Calculated properties

Formula & Functional & d(Si-C), centre to ligand [Å] & d(Si-N), centre to ligand [Å] & Intrinsic atomic orbital (IAO) charge of the central Si atom [e] & Bader charge of the central Si atom [e] \\
\hline
gaseous SiMe3(NHSiMe3) & PBE0-D3(BJ) & 1.874 & 1.733 & 1.30 & 2.94 \\